SnSi3Ge4 (Amm2), -3% biaxial strain in the (010) plane by PBEsol → energy relative to the unstrained cell 18.52 meV/atom, mean in-plane stress, positive in tension -3.664 GPa
La2In (P63/mmc) by MACE-MPA-0 (machine-learned potential) → formation energy -0.38 eV/atom
WIrO4 (Cmmm) by PW91 → volume 11.3 Å³/atom
Fe2PdNi (P4/mmm), on the lattice of Fe2CoNi by PBEsol → mean distance to the nearest neighbour 2.413 Å, mean distance from the Pd site to its 14 nearest neighbours 2.654 Å
Li3Cd (Fm-3m), -1.5% uniaxial strain along [111] by PET-OMAD-S (machine-learned potential) → volume 17.5 Å³/atom
Al3As2Sb (P3m1), -3% biaxial strain in the (11-20) plane by PBE → lattice constant a 4.100 Å, lattice constant c 9.926 Å, density 3.955 g/cm³, mean distance to the nearest neighbour 2.469 Å, shortest distance from Al to its first shell of neighbours 2.438 Å, longest distance from Al to its first shell of neighbours 2.629 Å
TaMo2CrN4 (P3m1) by r2SCAN (remark: doubtful) → formation energy -0.69 eV/atom
TiSnSe4 (P3m1) by LDA → lowest optical phonon at the zone centre (negative if imaginary) 20.17 cm⁻¹